DFT results

* orthorhombic molybdenum diphosphide (Cmc2₁), uniaxially strained by -1.5% along [100]: r2SCAN meta-GGA d_max from Mo to its first coordination shell 2.510 Å, mean lateral strain ε_lat 0.319 %
* monoclinic Cs₂BaCaZnSe₄ (Cm): DFT-LDA (remark: doubtful: it includes the strain energy of another functional's geometry) mixing enthalpy with respect to C2/m Cs₂BaZn₂Se₄ and C2/m Cs₂BaCa₂Se₄ 8.978 meV/atom
* Zn2SnSiAs4 (I-42m): GGA-PBEsol wavenumber of the lowest-lying optical phonon at the Brillouin zone centre (negative if imaginary) 63.55 cm^-1
* cubic NbAgCu₄ (F4̄3m): r2SCAN meta-GGA formation energy 0.10 eV atom⁻¹
* orthorhombic Co₅Al (Amm2): HSE06 hybrid DFT (remark: doubtful: it relaxed to a cell whose proportions differ from the given one's by over 8%) net magnetic moment μ 1.60 μB/atom
* monoclinic BaBi₂O₄ (C2/m), P = 3 GPa: optB88-vdW calculated min. direct gap 2.635 eV
* SrAl4 (I4/mmm), on the lattice of SrMg4: GGA-PBEsol electronic DOS in a window of about ±0.2 eV centered on the Fermi energy 0.566 states/eV per atom, direction-averaged Drude plasma frequency 5.697 eV, ab-plane unscreened plasma frequency 5.202 eV, ωp ∥ c 6.577 eV, orientationally averaged ρλ figure of merit 12.73 10⁻¹⁶ Ω m², (ρλ)_ab 15.57 10⁻¹⁶ Ω m²
* cubic BaCaTiSnO₆ (F4̄3m): MACE-MPA-0 (machine-learned potential) highest phonon frequency at q = 0 for the cell used in the calculation 768.8 cm^-1
* monoclinic In₂GaAl₃As₄Sb₂ (Cm): r2SCAN meta-GGA (remark: doubtful: the gap is so narrow that the bands may be crossed or inverted) calculated bandgap 0.11 eV
* Be2ZnCdSe4 (I-4): HSE06 hybrid DFT (remark: without LO-TO splitting) top zone-centre optical mode 509 cm^-1
* tetragonal Cu₂ZnBr₄ (P4̄2m): AM05 (remark: without LO-TO splitting) top zone-centre optical mode 205 cm^-1
* trigonal CsSnSb (P3m1): GGA-PBEsol volume 39.9 Å3/atom
* MgY3O (Pm-3m): r2SCAN meta-GGA length of lattice vector a 4.835 Å, density 4.511 g/cm³, average nearest-neighbor distance ⟨dNN⟩ 2.618 Å, mean bond length at the Y site for 2-fold coordination 2.417 Å
* rhombohedral chromium(VI) fluoride (R3̄), P = 2 GPa: rVV10 wavenumber of the lowest-lying optical phonon at the Brillouin zone centre (negative if imaginary) 115.5 cm^-1
* HfZrP2S2 (Imm2): r2SCAN meta-GGA (remark: without LO-TO splitting) top zone-centre optical mode 421 cm^-1
* orthorhombic CsRbIBr (Imm2): r2SCAN meta-GGA directionally averaged hole effective mass (harmonic mean) 1.453 mₑ, highest phonon frequency at q = 0 for the cell used in the calculation 88.37 cm^-1, mixing enthalpy with respect to P6̄m2 CsRbBr₂ and P6̄m2 CsRbI₂ 9.387 meV/atom